DFT results

Q: What does r²SCAN give for m-phase HfO2 (P21/c) with a silicon content of 6.25% of all cations (+1% biaxial strain relative to the polar phase's (001) plane, lowest-energy orientation for this phase, one Hf30Si2O64 SQS cell) (remark: not checked against measurements)?
A: The shortest edge of the pseudocubic cell is 5.047 Å, the middle edge of the pseudocubic cell is 5.141 Å and the longest edge of the pseudocubic cell is 5.351 Å.

Task: estimate the LDA result for Y/V co-doped tetragonal ZrO2 (P42/nmc) with 3.12% Y and 3.12% V on the cation sites (fully relaxed Zr30YVO64 supercell, one special quasi-random structure) (remark: not checked against measurements).
Answer: shortest edge of the pseudocubic cell 5.048 Å, middle edge of the pseudocubic cell 5.049 Å and longest edge of the pseudocubic cell 5.077 Å

Task: estimate the r²SCAN result for tetragonal (P42/nmc) ZrO2 with La on 6.25% of the cation sites, Ce on 3.12% of the cation sites and compensating vacancies on 1.56% of the O sites (stress-free, one quasi-random Zr29La2CeO63 cell) (remark: not checked against measurements).
Answer: shortest edge of the pseudocubic cell 5.150 Å, middle edge of the pseudocubic cell 5.157 Å and longest edge of the pseudocubic cell 5.240 Å

Task: estimate the LDA result for B-doped, O-deficient tetragonal HfO2 (P42/nmc) with B on 6.25% of cation sites and compensating vacancies on 1.56% of O sites (fully relaxed Hf30B2O63 supercell, one special quasi-random structure) (remark: not checked against measurements; the tetragonal cell is distorted, and is tetragonal only on average).
Answer: shortest edge of the pseudocubic cell 4.998 Å, middle edge of the pseudocubic cell 5.010 Å and longest edge of the pseudocubic cell 5.113 Å

Q: What does LDA give for ZrO2:Sc (Pca2₁, 6.25% cation-site substitution, 1.56% of O sites vacant for charge balance) (+2% biaxial strain relative to the polar phase's (001) plane, lowest-energy orientation for this phase, one Zr30Sc2O63 SQS cell) (remark: not checked against measurements)?
A: The shortest edge of the pseudocubic cell is 4.949 Å, the middle edge of the pseudocubic cell is 5.115 Å and the longest edge of the pseudocubic cell is 5.305 Å.

Task: estimate the r2SCAN+rVV10 result for Mg-substituted m-phase HfO2 (P21/c) with a Mg cation fraction of 3.12% and a compensating O-vacancy fraction of 1.56% (+3% biaxial strain relative to the polar phase's (111) plane, lowest-energy orientation for this phase, one Hf31MgO63 SQS cell) (remark: not checked against measurements).
Answer: shortest edge of the pseudocubic cell 4.964 Å, middle edge of the pseudocubic cell 5.122 Å and longest edge of the pseudocubic cell 5.317 Å

Task: estimate the LDA result for monoclinic (P21/c) ZrO2 with Al on 12.5% of the cation sites and Nb on 12.5% of the cation sites (stress-free, one quasi-random Zr24Al4Nb4O64 cell) (remark: not checked against measurements).
Answer: shortest edge of the pseudocubic cell 5.018 Å, middle edge of the pseudocubic cell 5.069 Å and longest edge of the pseudocubic cell 5.233 Å

Task: estimate the GGA-PBEsol result for ZrO2 in the antipolar Pbca structure with a cation-site Si doping level of 6.25% (+3% biaxial strain relative to the polar phase's (111) plane, lowest-energy orientation for this phase, one Zr30Si2O64 SQS cell) (remark: not checked against measurements).
Answer: shortest edge of the pseudocubic cell 5.098 Å, middle edge of the pseudocubic cell 5.119 Å and longest edge of the pseudocubic cell 5.280 Å

Task: estimate the LDA result for Lu-Ta co-doped Pbcn HfO2 (6.25 cat.% Lu, 6.25 cat.% Ta) (fully relaxed Hf28Lu2Ta2O64 supercell, one special quasi-random structure) (remark: not checked against measurements).
Answer: shortest edge of the pseudocubic cell 4.884 Å, middle edge of the pseudocubic cell 5.151 Å and longest edge of the pseudocubic cell 5.651 Å

Q: What does r²SCAN give for ZrO2:Y (Pca2₁, 6.25% cation-site substitution, 1.56% of O sites vacant for charge balance) (-2% biaxial strain relative to the polar phase's (111) plane, lowest-energy orientation for this phase, one Zr30Y2O63 SQS cell) (remark: not checked against measurements)?
A: The shortest edge of the pseudocubic cell is 5.065 Å, the middle edge of the pseudocubic cell is 5.097 Å and the longest edge of the pseudocubic cell is 5.246 Å.

Q: What does r2SCAN+rVV10 give for antipolar orthorhombic (Pbca) HfO2 with Y on 6.25% of cation sites, compensating vacancies on 1.56% and uncompensated vacancies on 1.56% of O sites (fully relaxed Hf30Y2O62 supercell, one special quasi-random structure) (remark: not checked against measurements)?
A: The shortest edge of the pseudocubic cell is 5.022 Å, the middle edge of the pseudocubic cell is 5.059 Å and the longest edge of the pseudocubic cell is 5.234 Å.

Task: estimate the GGA-PBEsol result for monoclinic (P21/c) HfO2 with V on 12.5% of cation sites and N on 6.25% of anion sites (fully relaxed Hf28V4O60N4 supercell, one special quasi-random structure) (remark: not checked against measurements).
Answer: shortest edge of the pseudocubic cell 5.069 Å, middle edge of the pseudocubic cell 5.135 Å and longest edge of the pseudocubic cell 5.271 Å

Q: What does r²SCAN give for polar orthorhombic (Pca21) ZrO2 (clamped to the polar phase's (111) plane at +3% biaxial strain, in its own lowest orientation) (remark: not checked against measurements)?
A: The shortest edge of the pseudocubic cell is 5.137 Å, the middle edge of the pseudocubic cell is 5.141 Å and the longest edge of the pseudocubic cell is 5.361 Å.

Q: What does r2SCAN+rVV10 give for HfO2, tetragonal, S.G. P42/nmc (lattice-matched to the polar phase's (001) plane under -2% biaxial strain, in its own preferred orientation by energy) (remark: not checked against measurements)?
A: The shortest edge of the pseudocubic cell is 4.918 Å, the middle edge of the pseudocubic cell is 5.126 Å and the longest edge of the pseudocubic cell is 5.197 Å.

Q: What does LDA give for Te-doped tetragonal ZrO2 (P42/nmc) with 12.5% of the cation sites substituted (fully relaxed Zr28Te4O64 supercell, one special quasi-random structure) (remark: not checked against measurements; the tetragonal cell is distorted, and is tetragonal only on average; the atoms moved further after the cell was relaxed, which leaves some stress)?
A: The shortest edge of the pseudocubic cell is 5.069 Å, the middle edge of the pseudocubic cell is 5.076 Å and the longest edge of the pseudocubic cell is 5.142 Å.

Q: What does LDA give for ZrO2:Ca (Pca2₁, 3.12% cation-site substitution, 1.56% of O sites vacant for charge balance) (-3% biaxial strain relative to the polar phase's (001) plane, lowest-energy orientation for this phase, one Zr31CaO63 SQS cell) (remark: not checked against measurements)?
A: The shortest edge of the pseudocubic cell is 4.869 Å, the middle edge of the pseudocubic cell is 5.058 Å and the longest edge of the pseudocubic cell is 5.280 Å.

Q: What does r2SCAN+rVV10 give for (Gd, Nb) co-doped monoclinic ZrO2 (P21/c) with 12.5% Gd and 12.5% Nb on the cation sites (fully relaxed Zr24Gd4Nb4O64 supercell, one special quasi-random structure) (remark: not checked against measurements)?
A: The shortest edge of the pseudocubic cell is 5.139 Å, the middle edge of the pseudocubic cell is 5.266 Å and the longest edge of the pseudocubic cell is 5.287 Å.

Task: estimate the LDA result for tetragonal (P42/nmc) Hf0.5Zr0.5O2 with Si on 6.25% of the cation sites and uncompensated vacancies on 3.12% of the O sites (stress-free, one quasi-random Hf15Zr15Si2O62 cell) (remark: not checked against measurements; the tetragonal cell is distorted, and is tetragonal only on average).
Answer: shortest edge of the pseudocubic cell 4.999 Å, middle edge of the pseudocubic cell 5.014 Å and longest edge of the pseudocubic cell 5.110 Å

Q: What does r²SCAN give for tetragonal (P42/nmc) HfO2 with Ti on 6.25% of the cation sites (clamped to the polar phase's (111) plane at +3% biaxial strain, in its own lowest orientation, one quasi-random Hf30Ti2O64 cell) (remark: not checked against measurements; the tetragonal cell is distorted, and is tetragonal only on average)?
A: The shortest edge of the pseudocubic cell is 5.067 Å, the middle edge of the pseudocubic cell is 5.105 Å and the longest edge of the pseudocubic cell is 5.254 Å.

Task: estimate the GGA-PBEsol result for antipolar orthorhombic (Pbca) ZrO2 with Ce on 12.5% of the cation sites, with the dopants filling adjacent cation planes in turn, normal to the polar phase's a axis (fully relaxed Zr28Ce4O64 supercell).
Answer: shortest edge of the pseudocubic cell 5.076 Å, middle edge of the pseudocubic cell 5.115 Å and longest edge of the pseudocubic cell 5.287 Å

Task: estimate the LDA result for undoped tetragonal HfO2 (P42/nmc) with charge-uncompensated vacancies on 1.56% of O sites (epitaxially constrained to the polar phase's +2% biaxially strained (111) plane, in its own most stable orientation, Hf32O63 cell) (remark: not checked against measurements; the tetragonal cell is distorted, and is tetragonal only on average).
Answer: shortest edge of the pseudocubic cell 5.029 Å, middle edge of the pseudocubic cell 5.037 Å and longest edge of the pseudocubic cell 5.140 Å

Task: estimate the LDA result for Al-substituted m-phase ZrO2 (P21/c) with an Al cation fraction of 6.25% and a compensating O-vacancy fraction of 1.56% (+1% biaxial strain relative to the polar phase's (001) plane, lowest-energy orientation for this phase, one Zr30Al2O63 SQS cell) (remark: not checked against measurements).
Answer: shortest edge of the pseudocubic cell 5.050 Å, middle edge of the pseudocubic cell 5.131 Å and longest edge of the pseudocubic cell 5.242 Å

Q: What does HSE give for Ge-doped tetragonal ZrO2 (P42/nmc) with 18.8% of the cation sites substituted (fully relaxed Zr26Ge6O64 supercell, one special quasi-random structure) (remark: not checked against measurements; the tetragonal cell is distorted, and is tetragonal only on average)?
A: The shortest edge of the pseudocubic cell is 5.005 Å, the middle edge of the pseudocubic cell is 5.046 Å and the longest edge of the pseudocubic cell is 5.283 Å.

Task: estimate the LDA result for monoclinic (P21/c) ZrO2 with La on 12.5% of the cation sites and compensating vacancies on 3.12% of the O sites, with the dopants filling adjacent cation planes in turn, normal to the polar phase's a axis (fully relaxed Zr28La4O62 supercell) (remark: not checked against measurements).
Answer: shortest edge of the pseudocubic cell 5.166 Å, middle edge of the pseudocubic cell 5.179 Å and longest edge of the pseudocubic cell 5.309 Å

Q: What does HSE give for Al-doped t-HfO2 (P42/nmc, 12.5% cation substitution, 3.12% of O sites vacant for charge compensation, dopants filling successive cation planes normal to the polar-phase c axis) (fully relaxed Hf28Al4O62 supercell) (remark: not checked against measurements; the tetragonal cell is distorted, and is tetragonal only on average)?
A: The shortest edge of the pseudocubic cell is 5.030 Å, the middle edge of the pseudocubic cell is 5.072 Å and the longest edge of the pseudocubic cell is 5.211 Å.

Q: What does r2SCAN+rVV10 give for antipolar orthorhombic (Pbca) Hf0.5Zr0.5O2 with Gd on 12.5% of the cation sites and compensating vacancies on 3.12% of the O sites (stress-free, one quasi-random Hf14Zr14Gd4O62 cell) (remark: not checked against measurements)?
A: The shortest edge of the pseudocubic cell is 5.071 Å, the middle edge of the pseudocubic cell is 5.135 Å and the longest edge of the pseudocubic cell is 5.268 Å.

Task: estimate the LDA result for (Ga, V) co-doped monoclinic Hf0.5Zr0.5O2 (P21/c) with 9.38% Ga and 9.38% V on the cation sites (fully relaxed Hf13Zr13Ga3V3O64 supercell, one special quasi-random structure) (remark: not checked against measurements).
Answer: shortest edge of the pseudocubic cell 5.033 Å, middle edge of the pseudocubic cell 5.058 Å and longest edge of the pseudocubic cell 5.268 Å

Task: estimate the r2SCAN+rVV10 result for tetragonal Hf0.5Zr0.5O2 (P42/nmc) with cation sites 12.5% occupied by Nb and 3.12% vacant as charge compensation (fully relaxed Zr14Hf13Nb4O64 supercell, one special quasi-random structure) (remark: not checked against measurements; the tetragonal cell is distorted, and is tetragonal only on average).
Answer: shortest edge of the pseudocubic cell 5.052 Å, middle edge of the pseudocubic cell 5.066 Å and longest edge of the pseudocubic cell 5.200 Å

Task: estimate the r²SCAN result for Cr-substituted m-phase ZrO2 (P21/c) with a Cr cation fraction of 12.5% and a compensating O-vacancy fraction of 3.12% (fully relaxed Zr28Cr4O62 supercell, one special quasi-random structure) (remark: not checked against measurements).
Answer: shortest edge of the pseudocubic cell 5.103 Å, middle edge of the pseudocubic cell 5.207 Å and longest edge of the pseudocubic cell 5.265 Å

Q: What does r2SCAN+rVV10 give for Cr-doped, O-deficient tetragonal ZrO2 (P42/nmc) with Cr on 18.8% of cation sites and compensating vacancies on 4.69% of O sites (fully relaxed Zr26Cr6O61 supercell, one special quasi-random structure) (remark: not checked against measurements; the tetragonal cell is distorted, and is tetragonal only on average)?
A: The shortest edge of the pseudocubic cell is 5.044 Å, the middle edge of the pseudocubic cell is 5.073 Å and the longest edge of the pseudocubic cell is 5.102 Å.

Task: estimate the r2SCAN+rVV10 result for Ca-substituted m-phase HfO2 (P21/c) with a Ca cation fraction of 3.12% and a compensating O-vacancy fraction of 1.56% (+1% biaxial strain relative to the polar phase's (111) plane, lowest-energy orientation for this phase, one Hf31CaO63 SQS cell) (remark: not checked against measurements).
Answer: shortest edge of the pseudocubic cell 4.920 Å, middle edge of the pseudocubic cell 5.079 Å and longest edge of the pseudocubic cell 5.283 Å

Q: What does GGA-PBEsol give for monoclinic (P21/c) ZrO2 with Ti on 6.25% of the cation sites (clamped to the polar phase's (111) plane at -2% biaxial strain, in its own lowest orientation, one quasi-random Zr30Ti2O64 cell) (remark: not checked against measurements; the monoclinic phase is strongly distorted)?
A: The shortest edge of the pseudocubic cell is 5.041 Å, the middle edge of the pseudocubic cell is 5.146 Å and the longest edge of the pseudocubic cell is 5.348 Å.